Calculated properties

With r²SCAN+SOC, we obtain for tetragonal GaGeV4 (P4/mmm) a density of states within about 0.4 eV of the Fermi energy of 0.718 states/eV per atom.
With LDA, we obtain for mullite-type Al4Bi2O9 (remark: doubtful: it includes the strain energy of another functional's geometry) a formation energy of -2.76 eV/atom.
Calculations on orthorhombic CoCuPtTi (Pmmm) with HISS yield a density of states within about 0.4 eV of the Fermi energy of 0.210 states/eV per atom.
With HSE06, we obtain for the (100) face of monoclinic CoInTi2 (C2/m) (slab thickness = 12.3 Å) a work function Φ of 2.96 eV.